Calculated properties

Calculations on Y2Zr3O9 (yttrium zirconium oxide) [P-1] with HSE yield a calculated minimum direct energy gap of 5.44 eV and a calculated E_gap with SO coupling of 5.44 eV.